compound & symmetry & system & functional & remark & result \\
\hline
α-cristobalite SiO2(101) with 4.9 single silanols per nm² & - & etch step (*NH)SiF3 + HF(g) → *NH2 + SiF4(g) (HF breaking the last Si-N back bond), 1.63 nm² cell & r2SCAN+rVV10 & not checked against measurements; the reference surface relaxed to a lower form & E$_{ads}$ of the reactant (negative if bound) -0.65 eV; reaction energy from separated reactants to separated products -0.40 eV; overall reaction energy at the best site identified (reactants and products both separated) -0.55 eV; E(adsorbed products) − E(separated reactants) -0.78 eV; desorption energy E$_{des}$ of the volatile product 0.38 eV \\
a-Ga-Zn-O (cation ratio Ga:Zn = 2:1) & - & Ga atom (bonded to 4 O; 3.74 Å from the defect) at interstitial H (charge +1; as a hydroxyl; nearest metals Zn at 2.4 Å, Zn at 2.5 Å, Ga at 2.6 Å, Zn at 2.7 Å and Ga at 3.0 Å) & HSE06 on r2SCAN geometries & such values missed their lab check; a learned potential made the glass; includes a lasting rearrangement of the glass & ⁷¹Ga quadrupole coupling C_Q (eQV_zz/h) 16.1 MHz \\
a-In-Zn-O (cation ratio In:Zn = 1:5) & - & Zn atom (bonded to 4 O; 2.68 Å from the defect) at interstitial H (charge +1; as a hydroxyl; nearest metals Zn at 2.3 Å, Zn at 2.4 Å, Zn at 2.6 Å, Zn at 2.7 Å and Zn at 2.8 Å) & r²SCAN & such values missed their lab check; a learned potential made the glass; includes a lasting rearrangement of the glass; the sign means little, as η is near 1 & C_Q (e²qQ/h) of ⁶⁷Zn 11.4 MHz; EFG tensor asymmetry 0.90 \\
beta-trisilicon tetranitride & - & C substituting for Si next to Ge substituting for Si, charge -1, spin 1/2, about C1 symmetry, nucleus: C with 3 N at 1.43 to 1.45 Å, part of the defect and with the most spin & DD-PBE0 on HSE06 geometries & - & isotropic HFCC for ¹³C 161 MHz; b(¹³C) (where A∥ = a + 2b) 75.4 MHz; atomic spin population (Voronoi partitioning) 0.618 electrons \\
(2×1)-reconstructed Ge(100) surface with each dimer atom capped by a single H & - & etch step (*Ge)2(*GeH)Ge(NH2) + HCl(g) → (*Ge)2GeCl(NH2) + *GeH2 (HCl breaking the Ge-Ge dimer bond), cell area 1.28 nm² & RPBE//r2SCAN+rVV10 & not checked against measurements; a proton is already shared or passed in the adsorbed state & E$_{ads}$ of the reactant (negative if bound) -0.37 eV \\
Si-H bond cleavage in SiH(GeH$_{3}$)(OH)-H (SiGe cluster model) by aqueous HF & - & extra explicit waters: 3, etchant: 1 M, mechanism: associative & ωB97M-V/SMD//B3LYP-D4 & this method missed its lab check & gas-phase electronic energy term in the Gibbs free energy barrier ΔG‡ at 25 °C 23.0 kJ mol⁻¹; ΔΔG‡_solv (continuum model, 25 °C) -1.8 kJ mol⁻¹; zero-point energy contribution to the Gibbs free energy of activation at 25 °C -1.2 kJ mol⁻¹; thermal enthalpy contribution to the Gibbs free energy of activation at 25 °C 0.1 kJ mol⁻¹; −TΔ‡S (25 °C) 48.0 kJ mol⁻¹ \\
a single Mg adatom at an A step (with a square microfacet) of Al(111) & - & - & transition-state theory on r2SCAN+rVV10 & this method missed its lab check on barriers; only a scale, as the barrier is under 3 kT & terrace hopping rate per path at 25 °C 7.1e+11 s⁻¹; terrace hopping rate per path at 100 °C 8.2e+11 s⁻¹; terrace hopping rate per path at 250 °C 9.8e+11 s⁻¹; terrace hopping rate per path at 400 °C 1.1e+12 s⁻¹ \\
h-boron nitride & P6$_{3}$/mmc, No. 194 & N-on-B antisite next to an interstitial H atom, at the measured lattice, charge 0, spin 1/2, about Cs symmetry, nucleus: B with 3 N at 1.45 to 1.48 Å, 2.51 Å from the atom with the most spin, mean of 2 alike & HSE & - & C$_{Q}$(¹¹B) 3.45 MHz; asymmetry parameter of the electric-field-gradient (EFG) tensor 0.16; atomic spin population (Voronoi partitioning) 0.035 electrons; s contribution to the site's PAW-sphere spin magnetisation 0.003 electrons; N$_{p}$↑ − N$_{p}$↓ in the atom's PAW sphere 0.018 electrons \\
zinc-blende BP & F-43m & interstitial Al, charge +3 & r2SCAN + T-matrix & not checked against measurements & lowest phonon scattering resonance frequency (sharp or broad) from phase-shift analysis 9.6 THz \\
reaction cyclo[CH2CH2CH2CHCH]* → cyclo[CH2CH2CHCHCH]* + H* on Mo/N-terminated β-Mo2N(001) & - & - & RPBE//rev-vdW-DF2 & - & E$_{a}$ from the adsorbed reactant 0.60 eV; saddle-point energy with respect to the gaseous reactant 0.35 eV \\
cadmium(II) selenide (CdSe) & P6$_{3}$mc, No. 186 & hexagonal wurtzite, shear plane (10$\bar{1}$0), shear direction [$\bar{1}$2$\bar{1}$0], cell otherwise free to deform & GGA-PBEsol & - & true shear stress at a shear strain of 1.4% 0.23 GPa; true shear stress at a shear strain of 3.5% 0.50 GPa; true shear stress at a shear strain of 7% 0.96 GPa; true shear stress at a shear strain of 10.5% 1.38 GPa; true shear stress at a shear strain of 14% 1.71 GPa; true shear stress at a shear strain of 17.5% 1.96 GPa \\
reactant complex of the gas-phase reaction RuCp2 + Si(OH)(OSiH3)3 → RuCp(OH) + Si(OSiH3)3(cyclo[CHCHCHCHCH]) & - & singlet; second reactant: a molecular model of a lone silanol; surface modeled: silica & ωB97X-D3(BJ) & - & entropy with respect to the infinitely separated reactants (298 K, 1 bar) -183.5 J/(mol K); sum of Hirshfeld charges on the atoms of the first reactant 0.08 e \\
MgCp2 adsorbed on hydroxylated monoclinic HfO2(001), with 7.6 bridging OH per nm² & - & non-dissociative adsorption, θ = 0.95 nm⁻² & ωB97M-V//r2SCAN+rVV10 & not checked against measurements; partly dissociated, with a bond stretched by over 18% & ΔE$_{ads}$ (negative means binding) -1.31 eV \\
pristine RuAl(110) & - & ordered monolayer of the carboxylic acid C5H10O2 (R-COOH → RCOO* + ½ H2, R = butyl) & rev-vdW-DF2 & not checked against measurements; r2SCAN+rVV10's magnetism here may be an artefact; a small difference, which magnifies errors & ΔE$_{rxn}$ per additional molecule for a coverage change from 3.19 to 3.99 nm⁻² (exothermic if negative) -1.3 eV; ΔE$_{rxn}$ per additional molecule for a coverage change from 3.99 to 5.32 nm⁻² (exothermic if negative) -1.6 eV \\
amorphous In-Ga-Zn oxide (In:Ga:Zn = 4:1:1) & - & O atom (bonded to 2 Ga and 1 Zn; 4.00 Å from the defect) at an O vacancy (charge +2; the missing O was bonded to 2 In, 1 Ga and 1 Zn; nearest metals Zn at 2.2 Å, Ga at 2.3 Å, In at 2.5 Å, In at 2.5 Å and Ga at 3.2 Å) & HSE06 on r2SCAN geometries & such values missed their lab check; a learned potential made the glass; includes a lasting rearrangement of the glass & electric quadrupole coupling constant C_Q of the O-17 nucleus 5.22 MHz \\
the reaction SiH3N(CH3)2* → N(CH3)2* + SiH3* on Si-terminated HfSi(210) (axes b < c < a) & - & - & optB88-vdW//rev-vdW-DF2 & not checked against measurements & reaction energy relative to isolated adsorbed species, without coadsorbate interactions 0.16 eV \\
lone Mg adatom on an octahedrally coordinated (1T) SnS$_{2}$ monolayer & - & - & r2SCAN+rVV10 & - & d(ad–S), shortest, most stable site 2.41 Å; vertical distance above the outermost atom of the clean surface, at the minimum-energy site 0.51 Å; Bader charge in the ground-state adsorption site 1.66 e; absolute Hirshfeld spin moment of the adatom at its most stable site 0.00 μ_B \\
bond scission of adsorbed SiCl$_{3}$CH$_{3}$ that gives SiCl$_{2}$CH$_{3}$* and Cl* on cobalt (0001) & - & - & r2SCAN+rVV10//rev-vdW-DF2 & not checked against measurements & reaction energy relative to isolated adsorbed species, without coadsorbate interactions -1.73 eV \\
In-Ga-Zn oxide (amorphous, 2:1:3 metal atomic ratio) & - & In atom (bonded to 5 O; to 6 O without the defect; 2.47 Å from the defect) at an O vacancy holding one H (charge -1; as H on metal; the missing O was bonded to 2 In and 2 Zn; nearest metals Zn at 1.5 Å, In at 1.7 Å, Zn at 2.1 Å, In at 2.5 Å and In at 3.5 Å) & r²SCAN & such values missed their lab check, which had only other elements; a learned potential made the glass; it may ionize in a larger cell; metals trap two of the electrons, and in HSE06 such forms are almost never as stable as charge +1 & ¹¹⁵In quadrupolar coupling constant C_Q 191 MHz; EFG tensor asymmetry 0.86 \\
bare TiN(100) & - & Cl atom (in Cl3Si; bonded to Si, and to Ti of the surface; one of 4 alike) of the adsorbed product of the step Si2Cl6 → SiCl3* + SiCl3* (SiCl3 = trichlorosilyl), coverage 0.86 per nm² & r2SCAN+rVV10 & the product may have lower forms & Cl-Si bond distance 2.19 Å; adsorbate–substrate bond distance d(Cl–Ti) 2.70 Å; vertical distance above the highest heavy atom of the adsorbate-free surface 2.6 Å \\
hexagonal lanthanum sesquioxide & P$\bar{3}$m1, No. 164 & Ge substituting for La next to the O self-interstitial, charge +2, spin 1/2, about C1 symmetry, nucleus: La with 7 O at 2.31 to 2.72 Å, 3.64 Å from the atom with the most spin & r2SCAN on HSE06 geometries & - & atomic spin population (Voronoi partitioning) 0.005 electrons \\
SiHI$_{3}$* → SiI$_{3}$* + H* on the Si-terminated (10$\bar{1}$1) surface of hexagonal MoSi$_{2}$ & - & - & harmonic transition-state theory on rev-vdW-DF2 & this method missed its lab check on barriers; the saddle is mainly another motion than the bond's breaking; further bonds break past the saddle & 200 °C forward rate constant, log10(k/s⁻¹) 12.2; 300 °C forward rate constant, log10(k/s⁻¹) 12.3; 400 °C forward rate constant, log10(k/s⁻¹) 12.4; log10 of the reactive uptake coefficient per gas-surface collision at T = 300 °C -0.1 \\
bare Ni(111) & - & ordered monolayer of the carboxylic acid C9H18O2 (R-COOH → RCOO* + ½ H2, R = octyl) & optB88-vdW on rev-vdW-DF2 geometries & not checked against measurements; a small difference, which magnifies errors & ΔE$_{rxn}$ per additional molecule for a coverage change from 3.85 to 4.81 nm⁻² (exothermic if negative) -2.0 eV; ΔE$_{rxn}$ per additional molecule for a coverage change from 4.81 to 5.50 nm⁻² (exothermic if negative) -1.3 eV \\
gallium monoarsenide (GaAs) & - & C substituting for As next to a Ga-on-As antisite, charge -1, atom: C with 4 Ga at 2.00 to 2.07 Å, part of the defect & r²SCAN & - & ground-state Bader charge of C -1.24 e \\
monoclinic (P21/c) Hf0.5Zr0.5O2 with La on 6.25% of the cation sites and Ta on 6.25% of the cation sites & - & clamped to the polar phase's (001) plane at +2% biaxial strain, in its own lowest orientation, one quasi-random Hf14Zr14La2Ta2O64 cell & r2SCAN+rVV10 & - & average transverse effective charge Z*$_{T}$ of La 4.32 e; average transverse effective charge Z*$_{T}$ of Hf 5.21 e; average transverse effective charge Z*$_{T}$ of Zr 5.27 e; average transverse effective charge Z*$_{T}$ of Ta 6.30 e; average transverse effective charge Z*$_{T}$ of O -2.63 e \\
Si3H8 adsorbed on Si-terminated Mo3Si(110) precovered with 3.7 PF3 per nm² & - & 1.35 nm² cell & r2SCAN+rVV10//rev-vdW-DF2 & the same calculation in rev-vdW-DF2 missed its lab check on clean surfaces; the layer rearranges into a higher form than its reference, and a lower one may exist; it may split as it lands & ΔΔE_ads vs. clean surface (positive = weaker binding) 0.69 eV \\
decomposition of adsorbed SiH$_{2}$Cl$_{2}$ to adsorbed SiH$_{2}$Cl and adsorbed Cl on silicon-terminated tetragonal WSi$_{2}$(112) with 14.5 extra silicon atoms preadsorbed per square nanometer & - & supercell area of 1.24 nm² & rev-vdW-DF2 & the surface itself rearranges; the layer rearranges into a lower form than its reference; the search may have missed a lower arrangement of the layer & length of the breaking Si-Cl bond in the transition state 2.21 Å; ν‡ (magnitude of the imaginary frequency, fixed slab) 79 1/cm; Q$_{ads}$^TS (Bader, net) -0.30 e; ZPE difference between transition state and initial state -0.02 eV \\
ruthenium at a Σ = 17 (410)[001] symmetrical tilt boundary in an fcc copper bicrystal & - & solute coverage of one atom per 0.79 nm² & RPBE & the same calculation in r2SCAN missed its lab check & minimum segregation energy over all sites, relative to a substitutional site in bulk Cu (negative if bound) -0.04 eV \\
gas-phase ion-pair formation e⁻ + SiF3(hmds) → SiF3⁻ + hmds⁺ (rearranged) + e⁻ & - & hmds: bis(trimethylsilyl)amido & B2GP-PLYP-D3(BJ)//ωB97X-D3(BJ) & not checked against measurements & reaction threshold energy from thermochemistry at 0 K 8.63 eV \\
monoclinic ZrO2 & P21/c & N on O's site next to Ti on Zr's site, charge +4, at a 3-fold site of O, C1 symmetry & r²SCAN & - & ⟨d(N–O)⟩ over 2 O neighbors of the defect N 1.362 Å; total magnetic moment (spin contribution) 1 μ_B \\
InGaZnO$_{4}$ in the amorphous state & - & O atom (bonded to 2 In, 1 Ga and 1 Zn; 3.18 Å from the defect) at an O vacancy (charge +2; the missing O was bonded to 2 In and 2 Ga; nearest metals In at 2.2 Å, Ga at 2.3 Å, Ga at 2.4 Å, In at 2.7 Å and Ga at 3.3 Å) & LAK on r2SCAN geometries & such values missed their lab check; a learned potential made the glass & electric quadrupole coupling constant C_Q of the O-17 nucleus 2.00 MHz \\
In-Ga-Zn oxide (amorphous, 4:2:3 metal atomic ratio) & - & In atom (bonded to 5 O; 3.07 Å from the defect) at an O vacancy with one H 2.8 Å away (charge -1; as H on metal; the missing O was bonded to 3 In; the metals nearest to the vacant site are In at 1.9 Å, In at 2.0 Å, In at 2.5 Å, In at 3.1 Å and In at 3.2 Å) & r²SCAN & not checked against measurements; a learned potential made the glass; metals trap two of the electrons, and in HSE06 such forms are almost never as stable as charge +1; without the cell's charged background, about 0.2 eV higher per unit of positive charge; with the core hole its sign may differ & In 1s binding energy shift in the initial-state approximation, relative to the In mean in the pristine film -0.26 eV; In 1s binding energy shift without final-state effects, relative to the same atom in the absence of the defect 0.07 eV \\